When the reaction Si-O + HCl → Si-Cl + H-O of one molecule with one Si-O bond in amorphous Hf2Si2O5N2 network (at one 1.6 Å bond picked for a low transition state and for a low product, with the attacked Si bonded to 3 O and 1 N, and the leaving O to 1 Si and 1 Hf at an angle of 137° to the bond) is calculated with r2SCAN on r2SCAN+rVV10 geometries (remark: barely checked against measurements; a learned potential made the glass; probably about 0.2 eV too low, to judge by coupled cluster on molecules; the search is unsure in glasses with a metal; the attacked bond doesn't fully break; a higher saddle may lie on the way), the relative TS energy ΔETS (w.r.t. the gas-phase reactant and guest-free glass) is 0.89 eV.

We ran DFT-r2SCAN on dissolved Fe in TiSi2 (space group Cmcm) (rich limits set by the pure elements or spontaneous vacancies, ignoring other compounds) (remark: not checked against measurements; this route is in doubt) and found that its activation energy for interstitial diffusion at equilibrium under Ti-rich conditions, referenced to the most stable site is 4.68 eV and its activation energy for interstitial diffusion at equilibrium under Si-rich conditions, referenced to the most stable site is 4.04 eV.

We ran r2SCAN+rVV10 on the reaction O-WCl3(OH)* + H2O → O-WCl2(OH)2* + HCl (co-reactant's ligand exchange; following O-H* + WCl5 → O-WCl4* + HCl and then O-WCl4* + H2O → O-WCl3(OH)* + HCl; the grafted W is bonded to one O and one OH of the surface) on silanol-terminated SiO2(101) in the α-cristobalite structure, αOH = 4.9 OH/nm² (single silanols only) (slab model with a 1.63 nm² lateral cell) and found that its formed W-O bond length in the final state (FS) is 1.94 Å and its formed H-O bond length in the final state (FS) is 0.97 Å.

When the reaction Nb-O + H2S → Nb-SH + H-O of one molecule with one Nb-O bond in amorphous Nb2O5 network (at one 1.83 Å Nb–O bond picked for a low product, with the attacked Nb bonded to 5 O, and the leaving O to 2 Nb at 109° to the bond, with the molecule next to it before reaction) is calculated with r2SCAN+rVV10 (remark: a learned potential made the glass), the net atomic charge on the attacked Nb (Bader) is 2.72 e, the AIM charge on the departing oxygen atom is -1.12 e, the partial charge (Bader) on the molecule's S is -0.01 e and the Bader charge of the transferred hydrogen is 0.09 e.

We ran DFT-r2SCAN on an extra Ca atom in hydrogenated amorphous silicon, with 10% H (Fermi level at mid-gap) (remark: not checked against measurements; a learned potential made the glass; no lower charge was tried) and found that its stable charge state q is 0.00 e.

We ran DFT-HSE06 on titanium incorporated on the antimony sublattice in BiSbTe3 (space group #10) (ordered alloy) (remark: a charge may not be stable; this method missed its lab check) and found that its highest stable charge state is 1 e and its minimum stable charge state is 0.00 e.

We ran PBEsol on r2SCAN geometries on molybdenum incorporated on the silicon sublattice in nickel silicide (Ni3Si) (space group #221) (chemical potentials bounded by the elemental phases or spontaneous vacancy formation, competing compounds not considered) (remark: not checked against measurements) and found that its solution energy of Mo under Ni-rich conditions, relative to bulk Mo is -0.05 eV and its solution energy of Mo under Si-rich conditions, relative to bulk Mo is 2.07 eV.

When an O atom (bonded to 1 In and 2 Ga; to 2 In and 2 Ga without the defect; 3.47 Å from the defect) at interstitial H (charge -1; as a hydroxyl; nearest metals In at 2.4 Å, In at 2.5 Å, In at 2.5 Å, In at 2.9 Å and Ga at 3.2 Å) in amorphous indium-gallium oxide (2:1 In:Ga) is calculated with HSE06 on r2SCAN geometries (remark: such values missed their lab check; a learned potential made the glass; it may ionize in a larger cell; metals trap two of the electrons, and in HSE06 such forms are almost never as stable as charge +1; includes a lasting rearrangement of the glass), the oxygen-17 quadrupolar coupling C_Q is -4.32 MHz.

We ran DFT-PBEsol on antipolar orthorhombic (Pbca) Hf0.5Zr0.5O2 with Mg on 6.25% of the cation sites and compensating vacancies on 3.12% of the O sites (clamped to the polar phase's (111) plane at +2% biaxial strain, in its own lowest orientation, one quasi-random Hf15Zr15Mg2O62 cell) (remark: not checked against measurements) and found that its energy difference from the polar Pca2_1 film, E − E_film(Pca2_1) is -5.0 meV per formula unit.

When In-O hydrolysis TS in water, In(OH)2(H2O)-OIn(OH)2(H2O) cluster model of In2O3 (3 further explicit waters, in pure water, hydrolysis; at this point: In-O breaks) is calculated with B3LYP-D4/C-PCM, the distance between the central In and the leaving O is 2.935 Å and the magnitude of the unstable-mode frequency is 91 cm⁻¹.

When the exchange reaction SiF4(g) + BCl3(g) → SiClF3(g) + BCl2F(g) is calculated with transition-state theory with Eckart tunneling on ωB97M-V//ωB97X-D3(BJ) (remark: not checked against measurements), the log10 of the reaction efficiency k/k_coll at 100 °C in the high-pressure limit is -20.1, the log10 of the reaction efficiency k/k_coll at 200 °C in the high-pressure limit is -16.8, the log10 of the reaction efficiency k/k_coll at 300 °C in the high-pressure limit is -14.7 and the log10 of the reaction efficiency k/k_coll at 400 °C in the high-pressure limit is -13.1.

We ran harmonic transition-state theory on rev-vdW-DF2 on CH3CH(CH3)OH* → CH3CH(CH3)O* + H* on Ru(0001) precovered with 1.3 hfac nm⁻² (1.59 nm² cell, hfac: hexafluoroacetylacetonate) (remark: this method missed its lab check on clean surfaces' barriers; the barrier may be too high, as the path starts above the reactants' lowest state; any barrier to entering the layer is left out; may be too fast, as any rise to the separated fragments isn't counted) and found that its log10(reaction probability per collision from the gas) at 300 °C, site blocking by the layer ignored is -0.1.